Simulation summary

## initially clean GaAs(110) surface with Cl added to a coverage of 3.0 × 10¹⁴ cm⁻², recoil ejection of As from the surface, kick along the outward normal to the As atom, which has 2 As-Ga and 1 As-As bonds to the surface and lies 0.50 Å below the highest atom, 1.35 nm² cell at 0 K, one trajectory after a recoil of 6.337 eV
r2SCAN molecular dynamics results
peak restoring force on As: 3.80 eV/Å
vertical rise Δz of As at maximum force: 1.01 Å
exit angle relative to the surface normal as the arsenic breaks free: 23 deg
kinetic energy of the outgoing arsenic atom transverse to the surface normal as it comes free: 0.10 eV
kinetic energy E_k of the slab as the arsenic atom comes free of the surface: 1.32 eV
max. displacement in the slab as the As gets clear: 0.92 Å